First-principles data

crystal & symmetry & method & result \\
\hline
ZrGa2Al & P4/mmm & r²SCAN & zirconium 4d occupation number per atom 3.4; Zr 4d-band center vs. E_F (occupied states) -2.95 eV; gallium 4s occupation number per atom 1.1; Ga 4s-band center vs. E_F (occupied states) -7.05 eV; gallium 4p occupation number per atom 2.1; Ga 4p-band center vs. E_F (occupied states) -4.15 eV \\
GdZnSn2 & P4/nmm, no. 129 & r²SCAN & gadolinium 5d occupation number per atom 2.5; Gd 5d-band center vs. E_F (occupied states) -2.33 eV; gadolinium 4f occupation number per atom 7.0; Gd 4f-band center vs. E_F (occupied states) -5.45 eV; zinc 3d occupation number per atom 10; Zn 3d-band center vs. E_F (occupied states) -7.72 eV \\
CsTlPo2 & I4/mcm, no. 140 & r2SCAN+rVV10 & polonium 6p occupation number per atom 4.5; polonium 6p band centre (filled states only, valence band top at zero) -1.29 eV \\
Sr6RhIr & Amm2, no. 38 & r2SCAN+rVV10 & rhodium 4d occupation number per atom 9.1; Rh 4d-band center vs. E_F (occupied states) -1.56 eV; iridium 5d occupation number per atom 8.9; Ir 5d-band center vs. E_F (occupied states) -1.70 eV \\
La2Pd3InSn4 & P-4m2, no. 115 & r²SCAN & tin 5p occupation number per atom 2.7; Sn 5p-band center vs. E_F (occupied states) -3.03 eV \\
inverse spinel magnesium orthotitanate & Imma, no. 74 & r²SCAN & titanium 3d occupation number per atom 1.9; titanium 3d band centre (filled states only, valence band top at zero) -2.95 eV; oxygen 2p occupation number per atom 5.2; oxygen 2p band centre (filled states only, valence band top at zero) -1.89 eV \\
Sr2Pt4AuSi3 & P-4m2 & r²SCAN & platinum 5d occupation number per atom 9.1; Pt 5d-band center vs. E_F (occupied states) -3.81 eV; gold 5d occupation number per atom 9.7; Au 5d-band center vs. E_F (occupied states) -4.65 eV; silicon 3p occupation number per atom 3.0; Si 3p-band center vs. E_F (occupied states) -3.90 eV \\
CaPtAu2Ga4 & R-3m, no. 166 & r²SCAN & gallium 4p occupation number per atom 2.2; Ga 4p-band center vs. E_F (occupied states) -3.72 eV \\
perovskite terbium chromite & - & r2SCAN+U & terbium 5d occupation number per atom 1.2; terbium 5d band centre (filled states only, valence band top at zero) -3.80 eV; chromium 3d occupation number per atom 4.1; chromium 3d band centre (filled states only, valence band top at zero) -2.30 eV; oxygen 2p occupation number per atom 5.0; oxygen 2p band centre (filled states only, valence band top at zero) -3.28 eV \\
Zr6RhCu5 & Cmmm, no. 65 & r²SCAN & zirconium 4d occupation number per atom 3.2; Zr 4d-band center vs. E_F (occupied states) -2.13 eV; rhodium 4d occupation number per atom 8.3; Rh 4d-band center vs. E_F (occupied states) -3.23 eV; copper 3d occupation number per atom 9.6; Cu 3d-band center vs. E_F (occupied states) -3.37 eV \\
Zr8C3N3S2 & P-3m1, no. 164 & r²SCAN & sulfur 3p occupation number per atom 4.6; S 3p-band center vs. E_F (occupied states) -5.40 eV \\
Cs2PbV2O7 & R-3m, no. 166 & r²SCAN & cesium 5p occupation number per atom 5.9; cesium 5p band centre (filled states only, valence band top at zero) -6.72 eV; lead 6s occupation number per atom 1.9; lead 6s band centre (filled states only, valence band top at zero) -4.70 eV; lead 6p occupation number per atom 0.8; lead 6p band centre (filled states only, valence band top at zero) -3.09 eV \\
LaBO3 (lanthanum borate) & Ama2, no. 40 & r²SCAN & lanthanum 5d occupation number per atom 1.1; lanthanum 5d band centre (filled states only, valence band top at zero) -3.04 eV; lanthanum 4f occupation number per atom 0.2; lanthanum 4f band centre (filled states only, valence band top at zero) -1.90 eV; boron 2p occupation number per atom 1.0; boron 2p band centre (filled states only, valence band top at zero) -4.21 eV \\
C15H13Cl3EuN3O & P-1, no. 2 & r2SCAN+rVV10 & chlorine 3p occupation number per atom 5.5; chlorine 3p band centre (filled states only, valence band top at zero) -1.20 eV \\
Ba2Sr4Ca5 & C2/m & r²SCAN & barium 5p occupation number per atom 6.0; Ba 5p-band center vs. E_F (occupied states) -14.52 eV \\
CmCO & C2/m, no. 12 & r²SCAN & number of electrons in occupied 6d states per curium atom 1.3; mean energy of filled Cm 6d states referenced to the top of the valence band -3.08 eV; number of electrons in occupied 5f states per curium atom 7.1; mean energy of filled Cm 5f states referenced to the top of the valence band -1.20 eV; carbon 2p occupation number per atom 2.8; carbon 2p band centre (filled states only, valence band top at zero) -2.42 eV \\
RbCeSe2 & R-3m, no. 166 & r2SCAN+rVV10 & rubidium 4p occupation number per atom 6.0; rubidium 4p band centre (filled states only, valence band top at zero) -11.63 eV; cerium 5d occupation number per atom 1.7; cerium 4f occupation number per atom 1.2; cerium 4f band centre (filled states only, valence band top at zero) -0.24 eV; selenium 4p occupation number per atom 4.8 \\
Sr2Pt4CuGe3 & P-4m2 & r²SCAN & platinum 5d occupation number per atom 9.1; Pt 5d-band center vs. E_F (occupied states) -3.62 eV; copper 3d occupation number per atom 9.8; Cu 3d-band center vs. E_F (occupied states) -2.53 eV; germanium 4s occupation number per atom 1.6; Ge 4s-band center vs. E_F (occupied states) -9.12 eV \\
In2Sn2S3 & C2/c & r2SCAN+rVV10 & sulfur 3p occupation number per atom 4.6; S 3p-band center vs. E_F (occupied states) -4.06 eV \\
Sr2Ir4GeAs3 & P-4m2, no. 115 & r²SCAN & iridium 5d occupation number per atom 8.1; Ir 5d-band center vs. E_F (occupied states) -3.10 eV; germanium 4s occupation number per atom 1.5; Ge 4s-band center vs. E_F (occupied states) -9.28 eV; germanium 4p occupation number per atom 2.9; Ge 4p-band center vs. E_F (occupied states) -3.88 eV \\
C6H10MnN8O & P-1, no. 2 & r2SCAN+rVV10 & nitrogen 2p occupation number per atom 3.3; nitrogen 2p band centre (filled states only, valence band top at zero) -5.62 eV; hydrogen 1s occupation number per atom 0.6; hydrogen 1s band centre (filled states only, valence band top at zero) -6.83 eV \\
Sc2Ni2Zn & P4/mbm, no. 127 & r²SCAN & scandium 3d occupation number per atom 2.0; Sc 3d-band center vs. E_F (occupied states) -2.16 eV; nickel 3d occupation number per atom 8.9; Ni 3d-band center vs. E_F (occupied states) -2.11 eV; zinc 3d occupation number per atom 10; Zn 3d-band center vs. E_F (occupied states) -7.22 eV \\
KCoCl3 & P63/mmc & r2SCAN+U & potassium 3p occupation number per atom 6.0; potassium 3p band centre (filled states only, valence band top at zero) -12.23 eV; cobalt 3d occupation number per atom 7.2; cobalt 3d band centre (filled states only, valence band top at zero) -3.01 eV; chlorine 3p occupation number per atom 5.7; chlorine 3p band centre (filled states only, valence band top at zero) -1.95 eV \\
CaRuPtGe2 & I-4m2, no. 119 & r²SCAN & ruthenium 4d occupation number per atom 7.6; Ru 4d-band center vs. E_F (occupied states) -2.38 eV; platinum 5d occupation number per atom 9.0; Pt 5d-band center vs. E_F (occupied states) -4.26 eV; germanium 4s occupation number per atom 1.5; Ge 4s-band center vs. E_F (occupied states) -9.41 eV \\